Within SevenNet-l3i5 (machine-learned potential), CrNi5 (P-62m) is found to have an elastic constant C44 of 65.50 GPa, a Poisson's ratio (Voigt–Reuss–Hill average) of 0.348, a longitudinal wave velocity of the polycrystalline aggregate of 6.247 km/s, an isotropic aggregate VS of 3.015 km/s and a Debye temperature (elastic) of 455.0 K.
Within GGA-PBEsol, a (10-11)-oriented surface of trigonal Ba2SeH2 (P-3m1, #164) (film thickness 10.4 Å) is found to have an electron affinity of 0.84 eV.
Within vdW-DF3-opt2, a (001)-oriented surface of orthorhombic MoRu6Al5 (Immm, #71) (film thickness 6.3 Å) is found to have a work function φ of 4.91 eV.
Within PBEsol+DMFT, the (100) surface of CuTa2O6 (P-1) (7.3 Å film) (remark: not the ground state) is found to have a largest long-lived d-shell local moment in the paramagnetic state of 0.853 μ_B and a maximum short-time (τ = 0) d-shell moment of 0.942 μ_B.
Within GGA-PBEsol, S_O in eta-Ti4Ni2O (on 1 of 4 sublattice sites) (remark: doubtful: two programs disagree under PBEsol) is found to have a total magnetization of the cell of 0.000 μ_B.
Within HSE06 hybrid DFT, GaN (P42/mnm) is found to have a calculated maximum gap around the Fermi energy of 3.186 eV and a calculated energy gap between occupied and unoccupied states of 3.186 eV. In experiments on GaN (2H, P63mc), the band gap is 3.4 eV.
A (110)-oriented surface of tetragonal Ti2VSn (P4/mmm, #123) (film thickness 4.7 Å) was studied in r2SCAN meta-GGA, where its magnetic moment equals 0.80 μ_B/atom.
The (110) surface of Ga2V2O7 (C2/m) (4.9 Å film) was studied in GGA-PBEsol, where its surface energy σ equals 0.90 J/m2.